Cl on the O site in monoclinic zirconia (space group P2$_1$/c, no. 14) (charge +2, spin 1/2, on the O site with 3 Zr at a mean 2.09 Å, about C1 symmetry, nucleus: Zr with 7 O at 2.06 to 2.30 Å and 1 Cl at 2.95 Å, 2.19 Å from the atom with the most spin) was studied in r2SCAN on HSE06 geometries (remark: this charge is never the stable one), where its e²qQ/h (⁹¹Zr) equals -31.7 MHz and its atomic spin population (Voronoi partitioning) equals -0.010 electrons.